With DFT (r2SCAN), we obtain for IrAl₃ in Pnma, #62 (remark: doubtful: it relaxed to a cell whose proportions differ from the given one's by over 8%) a volume of 15.3 Å³/atom. With DFT (r2SCAN), we obtain for TiTa₂Te₄ in C2/m, #12 (remark: doubtful: it includes the strain energy of another functional's geometry) a formation energy of -0.50 eV/atom. Calculations on a neutral Te vacancy (site 3 of 3) in Pb7SeTe6 in I4/mmm (28-atom cell, from the pure elements) with MACE-MPA-0 (machine-learned potential) yield a formation energy of 1.64 eV. With DFT (PBEsol), we obtain for Ir₂Co₄Pt (100) in Imm2, #44 (5.2 Å thin film) a net magnetic moment of 1.12 μB/atom. Calculations on Zr₂MoN₃ (100) in C2/m, #12 (5.7 Å thin film) with DFT (PBEsol) yield a density of states within about 0.2 eV of the Fermi level of 0.364 states/eV per atom. Calculations on HfPdZn₂ in F-43m, #216 with DFT (LDA) yield a density of states within about 0.2 eV of the Fermi level of 0.415 states/eV per atom and a mean Fermi velocity of 4.801 10⁵ m/s. With rMS-RPBEl, we obtain for NbMoO₄ (100) in I-4m2, #119 (4.0 Å thin film) a density of states within about 0.2 eV of the Fermi level of 0.492 states/eV per atom. With r²SCAN+SOC, we obtain for the neutral point defect Srᵢ in Sr₂Ti₂O₅ in P4/mmm, #123 (cell size N_atoms = 36) a density of states within about 0.4 eV of the Fermi level of 0.349 states/eV per atom. With DFT (PBEsol), we obtain for FePtNi₂ (100) in I4/mmm, #139 (7.3 Å thin film) a surface energy of 2.52 J/m2. Calculations on the neutral point defect Bᵢ in Ta₄VN₅ in P-6m2, #187 (cell size N_atoms = 40) with DFT (r2SCAN) yield a largest shift of a host atom of 0.135 Å. With r²SCAN+rVV10, we obtain for the point defect Ge(S) (site 4 of 6) in triclinic niobium trisulfide (1/24 substitution) a substitution energy of 2.68 eV. With HISS, we obtain for an ultrathin sheet of ordered Hf₀.₅Ti₀.₅VSe₄ (remark: doubtful: this k-mesh is coarse for a metal) a work function of 6.20 eV. Calculations on W4Mo3 in C2/m with PET-OMAD-S (machine-learned potential) yield a formation energy of 0.00 eV/atom. With optB86b-vdW, we obtain for the neutral point defect V(Ba) in BaRh₂P₂ in I4/mmm, #139 (25-atom simulation cell, with respect to the elemental phases) (remark: doubtful: it includes the strain energy of another functional's geometry) a formation energy of 2.77 eV. Calculations on Ta₄W₄Mo₃ (110) in C2/m, #12 (8.9 Å thin film) with DFT (PBEsol) yield a surface energy of 3.41 J/m2. Calculations on TaPd₂Au₆ (001) in C2/m, #12 (12.2 Å thin film) with DFT (r2SCAN) yield a surface energy of 1.18 J/m2. Calculations on a neutral Pt-on-Zn antisite in Fe2Pt9Zn in P4/mmm (48-atom cell) with DFT (r2SCAN) yield a mean outward shift of the defect site's first shell of neighbours of 0.020 Å and a largest shift of a host atom of 0.024 Å. With DFT (PBEsol), we obtain for Ra₂LaMoO₆ in I4/mmm, #139 a density of states within about 0.4 eV of the Fermi level of 0.385 states/eV per atom. With DFT (r2SCAN), we obtain for Pt₇PdGe₂Si₆ in Pm, #6 a density of states within about 0.4 eV of the Fermi level of 0.248 states/eV per atom. Calculations on a (110) thin film of PdCu₄Zn₅ (~8 Å thick, outermost Zn replaced by Mg) with SG4 yield a work function of 3.93 eV. Calculations on MgRuIrSn in F-43m, #216 with hybrid DFT (HSE06) yield a theoretical band gap of 0.00 eV. Calculations on LaCu₂InGe (100) in P4/nmm, #129 (8.5 Å thin film) with DFT (r2SCAN) yield a density of states within about 0.2 eV of the Fermi level of 0.631 states/eV per atom. With r²SCAN+SOC, we obtain for the point defect Bi(Si) in Co₂PdSi₂ in P4/mbm, #127 (1/12 substitution) (remark: doubtful: it includes the strain energy of another functional's geometry) a substitution energy of 4.07 eV. Calculations on F substituting for C (next to 3 Al and 3 Zr) in Al4Zr2C5 in R-3m (1 in 20) with PET-MAD-S 1.6 (machine-learned potential) yield a substitution energy of -3.08 eV. Calculations on the neutral point defect v(W) (site 1 of 2) in W₂MoVSe₈ in Pmm2, #25 (cell size N_atoms = 24) with rVV10 yield a density of states within about 0.4 eV of the Fermi level of 0.672 states/eV per atom. With optB86b-vdW, we obtain for YAgS₂ (001) in P-42₁m, #113 (12.2 Å thin film) an ionization energy of 5.51 eV. With DFT (PBEsol), we obtain for a (11-20) thin film of Ba₂AuCu (thickness: approx. 9 Å) a lattice constant a of 7.878 Å, a lattice constant b of 8.465 Å, a mean distance to the nearest neighbour of 2.897 Å and a height between the outermost atoms of 6.755 Å. Calculations on Hf substituting for Ti in B11 TiAg in P4/nmm (1 in 16) with OFR2 (remark: doubtful: it includes the strain energy of another functional's geometry) yield a substitution energy of 0.07 eV. Calculations on Sn₃As₂S₆ in P-3, #147 with DFT (r2SCAN) (remark: doubtful) yield a mean electron effective mass of 0.39 m_e. With hybrid DFT (HSE06), we obtain for TaFeGe (11-20) in P6₃mc, #186 (4.1 Å thin film) a net magnetic moment of 0.95 μB/atom. With DFT (PBEsol), we obtain for ordered CdS₀.₄Se₀.₄Te₀.₂ in Cm, #8 a transverse speed of sound in a polycrystal of 1.706 km/s and an elastic Debye temperature of 189.0 K. Calculations on In₅AlP₄Sb₂ in Cm, #8 with AM05 yield a theoretical band gap of 0.00 eV.